Calculated properties

| formula | space group | functional | result |
|---|---|---|---|
| calcium bismuth oxide Ca2Bi10O17 | P1 | r2SCAN+rVV10 | exfoliation energy 25.4 meV/Å^2; energy per atom required to isolate a layer from the bulk 45 meV atom⁻¹; electrostatic potential step across the monolayer 0.29 eV |
| SbP2 | C2/m | r2SCAN+rVV10 | exfoliation energy 22.3 meV/Å^2; energy per atom required to isolate a layer from the bulk 101 meV atom⁻¹; single-layer electronic density of states at the Fermi energy 0.08 per eV per atom; single-layer work function Φ 4.97 eV; geometric thickness of one layer (without vdW radii) 2.66 Å |
| Ba-Ni-Cu compound Ba2NiCu2 | R-3m | r2SCAN+rVV10 | exfoliation energy 46.2 meV/Å^2; energy per atom required to isolate a layer from the bulk 140 meV atom⁻¹; single-layer electronic density of states at the Fermi energy 0.76 per eV per atom; single-layer work function Φ 2.76 eV; net moment μ_net of the free-standing layer 0.42 μB per formula unit |
| silicon(IV) selenide | P21/c | r2SCAN+rVV10 | exfoliation energy 15.8 meV/Å^2; energy per atom required to isolate a layer from the bulk 69 meV atom⁻¹; ionisation energy of the monolayer 6.11 eV; electron affinity of the monolayer 3.13 eV; geometric thickness of one layer (without vdW radii) 6.09 Å |
| niobium vanadium oxide NbV3O10 | P-4m2 | r2SCAN+rVV10 | exfoliation energy 23.0 meV/Å^2; energy per atom required to isolate a layer from the bulk 72 meV atom⁻¹; ionisation energy of the monolayer 8.00 eV; electron affinity of the monolayer 6.21 eV; geometric thickness of one layer (without vdW radii) 2.17 Å |
| Ba-Sr-Pt compound BaSr2Pt | Cmcm | r2SCAN+rVV10 | exfoliation energy 47.9 meV/Å^2; energy per atom required to isolate a layer from the bulk 262 meV atom⁻¹; single-layer electronic density of states at the Fermi energy 1.02 per eV per atom; single-layer work function Φ 2.63 eV; geometric thickness of one layer (without vdW radii) 4.83 Å |
| Cl1 H2 S2 Y1 | P21/m | r2SCAN+rVV10 | exfoliation energy 19.5 meV/Å^2; energy per atom required to isolate a layer from the bulk 50 meV atom⁻¹; ionisation energy of the monolayer 5.99 eV; electron affinity of the monolayer 3.10 eV; geometric thickness of one layer (without vdW radii) 5.47 Å |
| triniobium octachloride | P-3m1 | r2SCAN+rVV10 | exfoliation energy 15.6 meV/Å^2; energy per atom required to isolate a layer from the bulk 56 meV atom⁻¹; electrostatic potential step across the monolayer 0.03 eV; net moment μ_net of the free-standing layer 1 μB per formula unit |